Computed values

CCSD(T)//ωB97X-D3(BJ) predicts that the gas-phase dissociative electron attachment e⁻ + W(OMe)3 → W(OMe)2⁻ + OCH3 (remark: not checked against measurements) has a thermochemical threshold energy at 0 K of 3.57 eV.
HSE06 on r2SCAN geometries gives a Zn atom (neighbours O at 1.96, 1.98, 2.01 and 2.05 Å; nearest metal Ga at 2.71 Å; 6.53 Å from the defect) at an O vacancy holding one H (charge 0; as H on metal; the missing O was bonded to 2 Ga and 1 Zn; nearest metals Ga at 1.6 Å, Zn at 1.8 Å, Ga at 3.0 Å, Zn at 3.3 Å and Ga at 3.4 Å) in amorphous gallium-zinc oxide (2:1 Ga:Zn) (remark: a learned potential made the glass; this form is never the stable one in HSE06) a net s spin on the atom (in its PAW sphere) of 0.001 electrons, a net p spin on the atom (in its PAW sphere) of 0.000 electrons and a net d spin on the atom (in its PAW sphere) of 0.001 electrons.
DD-RSH-CAM gives a substitutional Ru impurity at the La site (Ru_La) in rhombohedral LaAlO3 (remark: a further charge may be stable; a charge may not be stable) a lowest stable charge of -3 e.
r2SCAN on HSE06 geometries gives Hf on Y's site next to N on O's site in cubic Y2O3 in Ia-3 (charge +1, spin 1/2, on the Y site with 6 O at a mean 2.28 Å, about C1 symmetry, nucleus: Hf with 5 O at 2.10 to 2.18 Å and 1 N at 2.14 Å, part of the defect, 2.14 Å from the atom with the most spin) (remark: the isotropic part lacks core polarization) an isotropic ¹⁷⁷Hf hyperfine coupling a of -33.8 MHz and an axial ¹⁷⁷Hf hyperfine coupling b (A∥ = a + 2b) of -0.68 MHz.
DD-RSH-CAM predicts that a substitutional C impurity at the Mg site (C_Mg) in Cd1 Mg3 Te4 in P-43m (alloy with ordered site occupancies) has a distance from the C atom to its nearest neighbour, Mg (charge -2) of 2.18 Å, a displacement of the C atom from the lattice site (charge -2) of 2.14 Å, a distance from the C atom to its nearest neighbour, Mg (charge -3) of 2.05 Å and a displacement of the C atom from the lattice site (charge -3) of 2.74 Å.
r2SCAN + T-matrix and Boltzmann transport gives a substitutional Mo dopant (Mo_C) in cubic diamond (C) (1×10²⁰ cm⁻³ defects in the +2 charge state, Mo displaced from the lattice site on relaxation, without phonon–carrier scattering) (remark: this method missed its lab check on dopants that give free carriers) a lattice thermal conductivity at 300 K (with only the defect's mass change) of 553 W/(m K) and a lattice thermal conductivity at 300 K (with only the defect's force-constant change) of 696 W/(m K).
a mean-field microkinetic model on optB88-vdW//rev-vdW-DF2 (worse than guessing on published processes) gives thermal ALD of Mo5Si3 on Si-terminated Mo5Si3(110) using MoF6 and then Si3H8 (doses: 10 Pa for 2 s then 100 Pa for 10 s, with 5 s purges) (remark: this model missed its lab check; some by-products' volatility is assumed; saturation is unsure, as dense layers rebuild the surface; no growth of Mo5Si3; that may be false, as this functional puts deposition too far uphill; the amount may depend on the film's assumed reach) a net Mo growth per cycle (200 °C) of 0.00 atoms/nm² and a net Si growth per cycle (200 °C) of 0.00 atoms/nm².
rev-vdW-DF2 gives the band of the Si-B stretch of BH bonded to B and Si (mixed with the motion of the slab's own bonds; one mode per cell) at the reacting site after the step Si-H* + B2H6 → Si-B2H5* + H2 on Si(100)-(2×1)-H phase with all dimers doubly occupied as H–Si–Si–H (1.2 nm² surface cell) (remark: the product may have lower forms) a harmonic wavenumber of 595 cm-1.
r2SCAN+rVV10 predicts that the reaction OH* + AcOH → OAc* + H2O (surface group's replacement) on hydroxylated bixbyite In2O3(111) (3.4 bridging OH nm⁻²) (1.78 nm² supercell) (remark: the product isn't quite the equation's) has a length of the new In-O bond in the product of 2.21 Å.
r2SCAN+rVV10 gives a short-circuited metal-insulator-metal stack (metal: Pt(111), insulator: wurtzite Al0.67Sc0.33N(0001)) (8 cation planes thick, ordered alloy with zigzag chains of the rarer cation, fcc Pt strained to fit the film, abrupt single-domain model, polarized from bottom to top, with one N vacancy in the outermost layer at the bottom interface, one per 55 Å², neutral cell, planes counted from the interface that the polarization points away from) (remark: not checked against measurements) a density of states at the Fermi level in cation plane 1 of 0.023 per eV per cation, a density of states at the Fermi level in cation plane 2 of 0.0033 per eV per cation, a density of states at the Fermi level in cation plane 3 of 0.00038 per eV per cation, a density of states at the Fermi level in cation plane 4 of 9.2e-05 per eV per cation, a density of states at the Fermi level in cation plane 5 of 0.00035 per eV per cation and a density of states at the Fermi level in cation plane 6 of 0.00074 per eV per cation.
DFT-r2SCAN predicts that an In atom (bonded to 5 O; 3.91 Å from the defect) at an O vacancy holding one H (charge +1; as H on metal; the missing O was bonded to 3 Ga; nearest metals Ga at 1.8 Å, Ga at 2.0 Å, Ga at 2.5 Å, Ga at 3.4 Å and In at 3.6 Å) in In-Ga-Zn oxide (amorphous, 1:4:1 metal atomic ratio) (remark: not checked against measurements; a learned potential made the glass; without the cell's charged background, about 0.2 eV higher per unit of positive charge; with the core hole its sign may differ) has an initial-state In 1s binding-energy shift (relative to its element's mean in the defect-free film) of -0.36 eV and an initial-state In 1s binding-energy shift (relative to the same atom without the defect) of 0.08 eV.
DFT-PBEsol predicts that ZnO (wurtzite), Ce content 4.17% of cation sites, compensating cation vacancies 4.17% of cation sites (relaxed lattice parameters and positions (zero stress), one Zn44Ce2O48 SQS, no configurational averaging) (remark: the same calculation in HSE06 missed its lab check) has a computed band gap (counting any defect levels) of 0.94 eV.
DFT-HSE06 gives the C–C complex (C_O–C_O) in α-Al2O3 (charge 0, spin 1, about C1 symmetry, nucleus: Al with 5 O at 1.86 to 2.02 Å and 1 C at 2.05 Å, 2.95 Å from the atom with the most spin) (remark: the isotropic part lacks core polarization) an isotropic ²⁷Al hyperfine coupling a of 93.7 MHz and an axial ²⁷Al hyperfine coupling b (A∥ = a + 2b) of 6.41 MHz.
DFT-r2SCAN gives an O atom (bonded to 3 Ga at 1.82 to 1.89 Å) in amorphous-phase Ga2O3 (defect-free, melt-quenched sample 7) (remark: such values missed their lab check; a learned potential made the glass) a quadrupole coupling C_Q of ¹⁷O of 5.46 MHz and a field-gradient asymmetry η of 0.25.
RPBE//rev-vdW-DF2 predicts that Rh(cyclohexa-1,3-diene)_ads + O_ads → Rh(cyclo[CH2CHCHCHCHCH])_ads + OH_ads on the (100) facet of rhodium (chd: 1,3-cyclohexadiene) (remark: a lower path, on which other bonds change too, may exist) has an activation barrier from the separately adsorbed reactants of 0.97 eV.
DD-PBE0 on HSE06 geometries gives the Li–Mg complex (Li_Al–Mg_Al) in Al1 N1 (charge -1, spin 1, about Cs symmetry, nucleus: Al with 4 N at 1.84 to 1.90 Å, 3.87 Å from the atom with the most spin, mean of 2 alike) a quadrupole coupling eQVzz/h of ²⁷Al of 5.52 MHz and a net spin on the atom (in its Voronoi cell) of -0.002 electrons.
HISS gives a substitutional Cr impurity at the Ti site (Cr_Ti) in rutile (TiO2) (total magnetization (μB): 0 for q = +2, 1 for q = +1) (remark: a lower electronic state was found; depends on the cell's size; the host also self-traps holes; such barriers missed their lab check, and real ones can be far lower) a classical capture barrier from the configuration-coordinate curves (hole capture at charge +1) of 0.20 eV and a Marcus capture barrier (hole capture at charge +1) of 0.16 eV.
rev-vdW-DF2 gives CH2OH* on Ir(111) at an EtCp precoverage of 1.9 nm⁻² (supercell area of 1.61 nm²) a net Bader charge on the adsorbate of -0.16 e, a work function change on adsorption of 0.03 eV and a highest harmonic wavenumber of the adsorbate of 3354 cm-1.
DFT-r2SCAN gives InAlP2 (P-4m2) with Se on 6.25% of the P sites (1.4×10²¹ cm⁻³) (ordered alloy, periodic array of neutral dopants, at the undoped r2SCAN lattice) (remark: not checked against measurements) a change from spin-orbit coupling in the Fermi level's depth in the band (undoped host with as many electrons in rigid bands) of 0.023 eV.
r2SCAN+rVV10 gives an O atom (in CHFeO2; bonded to C and Fe; accepting an H bond from O; one of 2 alike) of the adsorbed product of the step O-Fe(C5H5)* + HCOOH → O-Fe(O2CH)* + CpH (earlier: FeCp2 binds at O-H and loses Cp as CpH) on α-cristobalite SiO2(101) with 4.9 single silanols per nm² (coverage 0.61 per nm²) (remark: the product may have lower forms) a bond length O-C of 1.26 Å, a bond length O-Fe of 2.19 Å, a hydrogen-bond length from H to its acceptor (accepted from O) of 1.76 Å and a height above the adsorbate-free surface's top heavy atom of 1.5 Å.
DFT-r2SCAN gives C1 Zr1 in Fm-3m (stretched along [111], otherwise unconstrained) a volume change (at 15% tensile strain) of 10.1 %.
r2SCAN + harmonic transition-state theory gives V_O near the interface of orthorhombic Hf0.5Zr0.5O2 with its (100) face on amorphous SiO2 (0.6 Å into the amorphous SiO2 from interface 1, total charge +2, reaction: H in the O vacancy + H on a nearby anion → the vacancy + H2) (remark: one path at one site in one model; more than one step, with one saddle converged; only H's modes are counted, with one too many at the saddle; no tunnelling; not checked against measurements) a kinetic isotope effect on the forward rate, hydrogen over deuterium (at 125 °C) of 2.4 and a kinetic isotope effect on the forward rate, hydrogen over deuterium (at 400 °C) of 1.4.
HSE06 on r2SCAN geometries predicts that an O atom (bonded to 3 Ga; 2.96 Å from the defect) at an O vacancy with one H 3.8 Å away (charge -1; as H on metal; the missing O was bonded to 2 Ga and 1 Zn; the metals nearest to the vacant site are Zn at 1.7 Å, Ga at 1.8 Å, Zn at 2.1 Å, Zn at 2.4 Å and Zn at 2.8 Å) in amorphous gallium-zinc oxide (1:2 Ga:Zn) (remark: such values missed their lab check; a learned potential made the glass; metals trap two of the electrons, and in HSE06 such forms are almost never as stable as charge +1) has a quadrupole coupling C_Q of ¹⁷O of 6.20 MHz.
PBEsol on rescaled r2SCAN geometries gives a single S atom inserted into amorphous Ta36Si14N50 (in one cell, at the most stable site, with nearby atoms Si 2.13, Ta 2.48, Ta 2.64, Ta 2.67 Å away, without zero-point energy) (remark: not checked against measurements; a most stable site has a host atom moved to another place, and a lower one may have been missed; a learned potential made the glass) a solution energy at the most stable site (per atom, from triplet S2 gas) of -1.88 eV.
r2SCAN on HSE06 geometries predicts that the Al–H complex (Al_Zr–H_i) in Hf1 O4 Zr1 in Pc (polar orthorhombic phase, Hf and Zr in alternate (001) planes, charge +1, spin 1/2, about C1 symmetry, nucleus: H with 1 O at 0.98 Å and 1 Hf at 2.46 Å, part of the defect, 3.36 Å from the atom with the most spin) (remark: a lower, rearranged state exists) has an isotropic ¹H hyperfine coupling a of -0.04 MHz, an axial ¹H hyperfine coupling b (A∥ = a + 2b) of 1.83 MHz and a net spin on the atom (in its Voronoi cell) of 0.002 electrons.
optB88-vdW on rev-vdW-DF2 geometries gives an ordered monolayer of the alcohol C12H26O (R-OH → RO* + H*, R = dodecyl, H* on a surface anion) on bare rutile GeO2(110) (4.2 molecules/nm², 3 per cell) (remark: not checked against measurements; sensitive to the slab's thickness; protons moved, so the layer isn't quite the equation's product) a reaction energy per molecule (from the uncoated surface and the gas, negative if favourable) of -2.66 eV.
rev-vdW-DF2 predicts that IrF6 adsorbed on Si-terminated IrSi(011) (axes b < a < c) with 10.2 H per nm² adsorbed beforehand (supercell area of 1.57 nm²) has a shortest bond from adsorbate F to surface Si of 1.69 Å and a longest Ir-F bond length within the adsorbate of 2.21 Å.
HSE06 on r2SCAN+rVV10 geometries predicts that a free-standing (100) slab of polar orthorhombic (Pca21) ZrO2 with 6 cation layers (polar axis [001], 1 added O (peroxo) per side per 26 Å² cell) (remark: not checked against measurements; the bare film is only metastable; it may have no barrier to the lower form; only metastable) has an energy change from the bare film (per O added as a peroxide, taking up O2, negative if favorable) of 0.220 eV and a change in ionisation energy from the bare film (from the bulk band edge, mean of both faces) of -0.09 eV.
r2SCAN on r2SCAN+rVV10 geometries gives an O atom (bonded to C and Al, and to Si of the surface) of intact adsorbed AlMe2(OiPr) on adsorbate-free β-Si3N4(0001) (areal coverage of 0.67 per square nanometer) (remark: the surface is metastable, as it has a lower form; at best metastable, as a reacted form is lower) a Bader charge of O (ground state) of -1.46 e, a Bader charge of O (with the core hole, counting its charge) of -0.86 e and an adsorbate's gain of Bader electrons with the core hole (which overstates the charge transfer) of 0.18.
HSE06 on r2SCAN+rVV10 geometries gives polar orthorhombic (Pca21) ZrO2 with Ce on 12.5% of the cation sites ((001) layer under equibiaxial strain of -2%, one Zr28Ce4O64 special quasi-random cell, domain-wall-free polarization reversal through the tetragonal phase) a computed band gap (at the transition state) of 4.07 eV.
LAK on r2SCAN geometries predicts that wz-CdSe (P6_3mc) with 2.78% Al substitution on the Cd sublattice, 4.9×10²⁰ cm⁻³ (neutral dopants in a periodic supercell, lattice constants fixed at the undoped r2SCAN+rVV10 values, without SOC) (remark: not checked against measurements) has a Fermi level above the conduction band edge of 1.005 eV.
DFT-HSE06 predicts that the Al–Si complex (Al_B–Si_B) in hexagonal BN (at the measured lattice, charge 0, spin 1/2, about C1 symmetry, nucleus: Al with 4 N at 1.75 to 2.07 Å, part of the defect, 2.78 Å from the atom with the most spin) (remark: the isotropic part lacks core polarization) has an isotropic ²⁷Al hyperfine coupling a of -3.87 MHz and an axial ²⁷Al hyperfine coupling b (A∥ = a + 2b) of 0.64 MHz.